With LAK on r²SCAN geometries, we obtain for an H atom (neighbours Ga at 1.64 Å (which has 3 O), Ga at 1.84 Å (3 O); nearest O at 2.65 and 2.74 Å) at an O vacancy holding one H (charge 0; as H on metal; the missing O was bonded to 2 Ga and 1 Zn; nearest metals Ga at 1.8 Å, Ga at 1.8 Å, In at 3.0 Å, Zn at 3.1 Å and Zn at 4.0 Å) in amorphous InGaZnO4 of low density (5.24 g/cm³) (remark: not checked against measurements; a learned potential made the glass; this form is never the stable one in HSE06) a one-third of the trace of the ¹H hyperfine tensor of 30.3 MHz, a smallest-magnitude principal value of the ¹H hyperfine tensor of 27.4 MHz, an intermediate-magnitude principal value of the ¹H hyperfine tensor of 28.7 MHz and an A_max(¹H) (hyperfine principal value of largest magnitude) of 34.8 MHz.

With r²SCAN, we obtain for an H that isn't a hydroxyl's at an O vacancy holding one H (charge 0; with one electron trapped on metals) in amorphous indium gallium zinc oxide with an atomic ratio of In:Ga:Zn = 3:1:1 (remark: not checked against measurements; a learned potential made the glass; such forms are almost never the stable ones; most sites may ionize in a larger cell; some sites aren't minima in HSE06; some sites have a separate and much higher structure than the next lower charge's) an average isotropic ¹H hyperfine coupling constant over 12 sites of 92 MHz, a lowest ¹H A_iso among 12 sites of 25 MHz, a highest isotropic hyperfine constant a_iso of ¹H across 12 sites of 257 MHz, a 1σ(A_iso) for ¹H over 12 sites of 59 MHz, an isotropic ¹H hyperfine constant averaged over the 4 sites coordinated by 2 In of 81 MHz and an isotropic ¹H hyperfine coupling, mean over the 5 sites where it's bonded to 1 In and 1 Zn of 114 MHz.